Computed values

We ran RPBE on r²SCAN geometries on Pt on W's site in amorphous W39Si23N38 (mean over sites) (remark: not checked against measurements; a learned potential made the glass; only 2 sites gave a value; sites were chosen for an easy hop of the host's atom) and found that its Eb(solute–V_W), neighbouring pair, positive for attraction is 0.17 eV and its Ea(vacancy hop) − Ea(W self-hop), from barrier difference minus vacancy binding is -0.35 eV.